HSE06 ΔSCF on r2SCAN+rVV10 geometries predicts that a C atom (bonded to 3 H and C; C-C 1.51 Å) of intact adsorbed AlMe2(OiPr) on amorphous SiO2 with 4.1 Si-CH3 per nm² (coverage 0.69 per nm²) (remark: not checked against measurements; one small patch, and a learned potential made the glass) has a C 1s core-level shift with respect to C bound to 3 H and one C in gas-phase dimethylaluminum isopropoxide (DMAI) of -0.11 eV.
r2SCAN gives a substitutional rhenium impurity at the zirconium site in m-ZrO₂ (net spin 2 μB at charge -1 and 1 μB at charge -2, in a metastable form at charge -1) (remark: one charge is never the lowest (negative U); the spin is unsure; such barriers missed their lab check, and real ones can be far lower) a classical e⁻ capture barrier (CCD curve crossing, q_initial = -1) of 0.13 eV.
PBEsol predicts that the (112) twin interface in monoclinic HfO₂ (remark: not checked against measurements; a lower structure may exist) has a work of separation into two free surfaces of 2.07 J m⁻².
HSE06 (relaxed in HSE06) predicts that interstitial fluorine in amorphous indium gallium zinc oxide (In:Ga:Zn = 3:1:2) (at a site where it rests at charge -1 as a fluoride ion, with F bonded to Zn at 2.02 Å, Zn at 2.07 Å, In at 2.31 Å, Fermi level at the conduction band minimum, against ½F2) (remark: a learned potential made the glass; not checked against measurements; one site in one model) has an E^f (q = -1) of -2.94 eV.